Computed values

- hexagonal niobium disilicide in P6_222, freestanding 0.84-nm-diameter nanowire oriented along the [2-1-10] direction, wire stoichiometry Nb6Si12, 18 atoms in the 1D unit cell: RPBE on rescaled r2SCAN geometries (remark: this method missed its lab check on elements' work functions; partly reconstructed from the ideal cut) work function 4.44 eV
- gaseous NHEt, name: ethylaminyl radical: binary-encounter-Bethe (BEB) theory on Hartree-Fock orbitals with an ωB97M-V threshold (remark: not checked against measurements; its ionization threshold is unsure) total EI cross section (100 eV) 7.33 Å², total EI cross section (200 eV) 5.91 Å², total EI cross section (500 eV) 3.50 Å², total EI cross section (1000 eV) 2.13 Å²
- non-crystalline Al2O3 with 7.2 surface OH groups per square nanometer, reaction O-H* + SiH3Cl → O-SiH3* + HCl, supercell area 1.11 nm², p_gas = 10 Pa: transition-state theory on r2SCAN+rVV10 (remark: this method missed its lab check on sticking probabilities; a higher saddle may lie on the way; one patch of a glass that a learned potential made; other bonds change too; the saddle may be that of another motion; the slab has a lower form) log k_b (base 10, backward reaction, s⁻¹) at 250 °C 7.2, log10 of the reaction probability at 250 °C -1.8
- an isolated pair of neutral Na and Ag atoms, lowest electronic state found, relative to the separate atoms: scalar-relativistic Hartree-Fock (remark: not checked against measurements) two-body interaction energy at 1.8 Å separation 3.237 eV, two-body interaction energy at 2 Å separation 1.345 eV, two-body interaction energy at 2.2 Å separation 0.403 eV